Computed values

BeLiVO4 (I-4), +1.5% biaxial strain in the (100) plane
functional: r²SCAN
calculated band gap: 3.99 eV